Simulation summary

| Compound | Symmetry | Functional | Result |
|---|---|---|---|
| K₂MoH₇ | C2/c, monoclinic | r2SCAN meta-GGA | elastic constant C11 72.1 GPa; elastic constant C12 22.3 GPa; elastic constant C13 26.1 GPa; elastic constant C22 70.4 GPa; elastic constant C23 14.8 GPa; elastic constant C33 94.0 GPa |
| SrRhZn₁₁ | C2/m, monoclinic | r2SCAN meta-GGA | elastic constant C11 143 GPa; elastic constant C12 55.1 GPa; elastic constant C13 56.4 GPa; elastic constant C22 133 GPa; elastic constant C23 63.4 GPa; elastic constant C33 122 GPa |
| SrMg2ZnF8 | Cmmm | r2SCAN meta-GGA | elastic constant C11 189 GPa; elastic constant C12 20.7 GPa; elastic constant C13 87.3 GPa; elastic constant C22 175 GPa; elastic constant C23 34.4 GPa; elastic constant C33 164 GPa |
| Sm₂Te₄O₁₁ | C2/c, monoclinic | r2SCAN meta-GGA | elastic constant C46 -11.1 GPa |
| Tb₂Rh₃Si₅ | C2/c, monoclinic | r2SCAN meta-GGA | elastic constant C46 -7.7 GPa |
| Ba₃Pd₂Bi₇ | Cmmm, orthorhombic | r2SCAN+rVV10 | elastic constant C11 77.8 GPa; elastic constant C12 41.3 GPa; elastic constant C13 38.8 GPa; elastic constant C22 67.2 GPa; elastic constant C23 36.4 GPa; elastic constant C33 71.9 GPa |
| Sr₃CaAu₄ | Im3̄m, cubic | r2SCAN meta-GGA | elastic constant C11 72.1 GPa; elastic constant C12 32.9 GPa; elastic constant C44 20.1 GPa |
| KYP₂S₆ | P1̄, triclinic | r2SCAN meta-GGA | elastic constant C11 46.2 GPa; elastic constant C12 17.2 GPa; elastic constant C13 18.8 GPa; elastic constant C22 44.8 GPa; elastic constant C23 21.5 GPa; elastic constant C33 30.9 GPa |
| Au₇Sn | C2/m, monoclinic | r2SCAN meta-GGA | elastic constant C46 -0.4 GPa |
| Na₅AgGe₂S₇ | C2/c, monoclinic | r2SCAN meta-GGA | elastic constant C11 40.7 GPa; elastic constant C12 19.3 GPa; elastic constant C13 21.7 GPa; elastic constant C22 57.7 GPa; elastic constant C23 21.9 GPa; elastic constant C33 49.1 GPa |
| RbLiBr2 | Cmcm | r2SCAN+rVV10 | elastic constant C44 2.8 GPa; elastic constant C55 9.0 GPa; elastic constant C66 17.0 GPa |
| NbPdCu₄ | F4̄3m, cubic | r2SCAN meta-GGA | elastic constant C11 300 GPa; elastic constant C12 135 GPa; elastic constant C44 88.1 GPa |
| Y6FeSi2S14 | P3 | r2SCAN meta-GGA | elastic constant C11 112 GPa; elastic constant C12 56.9 GPa; elastic constant C13 58.7 GPa; elastic constant C33 80.3 GPa; elastic constant C44 44.0 GPa; elastic constant C14 -1.1 GPa |
| La₅PtZn₄ | P4/mmm, tetragonal | r2SCAN meta-GGA | elastic constant C11 85.9 GPa; elastic constant C12 40.9 GPa; elastic constant C13 41.1 GPa; elastic constant C33 77.3 GPa; elastic constant C44 19.8 GPa; elastic constant C66 32.5 GPa |
| HfFe₂Pd₉ | P4/mmm, tetragonal | r2SCAN meta-GGA | elastic constant C11 250 GPa; elastic constant C12 156 GPa; elastic constant C13 156 GPa; elastic constant C33 248 GPa; elastic constant C44 104 GPa; elastic constant C66 101 GPa |
| MgIn₂Se₄ | P4̄2m, tetragonal | r2SCAN+rVV10 | elastic constant C11 52.8 GPa; elastic constant C12 36.1 GPa; elastic constant C13 28.0 GPa; elastic constant C33 45.9 GPa; elastic constant C44 24.5 GPa; elastic constant C66 31.4 GPa |
| PbVO₂(PO₄) | P2₁/c, monoclinic | r2SCAN meta-GGA | elastic constant C11 77.0 GPa; elastic constant C12 57.6 GPa; elastic constant C13 63.8 GPa; elastic constant C22 172 GPa; elastic constant C23 66.2 GPa; elastic constant C33 139 GPa |
| marcasite FeS2 | Pnnm | r2SCAN meta-GGA | elastic constant C11 321 GPa; elastic constant C12 33.6 GPa; elastic constant C13 102 GPa; elastic constant C22 416 GPa; elastic constant C23 38.4 GPa; elastic constant C33 313 GPa |
| BaSr₆Mg₂ | C2/m, monoclinic | r2SCAN meta-GGA | elastic constant C44 11.8 GPa; elastic constant C55 6.1 GPa; elastic constant C66 11.0 GPa; elastic constant C15 -2.7 GPa; elastic constant C25 0.7 GPa; elastic constant C35 2.3 GPa |
| AgAlCr₄Te₈ | F4̄3m, cubic | r2SCAN+rVV10 | elastic constant C11 84.5 GPa; elastic constant C12 46.7 GPa; elastic constant C44 29.6 GPa |
| RhAsS | P2₁3, cubic | r2SCAN meta-GGA | elastic constant C11 338 GPa; elastic constant C12 63.9 GPa; elastic constant C44 84.0 GPa |
| ScMnPd6 | P4/mmm | r2SCAN meta-GGA | elastic constant C11 195 GPa; elastic constant C12 142 GPa; elastic constant C13 141 GPa; elastic constant C33 195 GPa; elastic constant C44 85.3 GPa; elastic constant C66 86.3 GPa |
| Gd(OH)₂Cl | P2₁/m, monoclinic | r2SCAN meta-GGA | elastic constant C11 95.9 GPa; elastic constant C12 47.6 GPa; elastic constant C13 18.3 GPa; elastic constant C22 146 GPa; elastic constant C23 50.6 GPa; elastic constant C33 95.2 GPa |
| Sr₄Pt₂Zn₃ | C2/m, monoclinic | r2SCAN meta-GGA | elastic constant C46 -3.1 GPa |